PBEsol run on orthorhombic LaNdIn2O2 (space group Imma, orthorhombic) finished: mean atomic volume = 22.4 Å^3/atom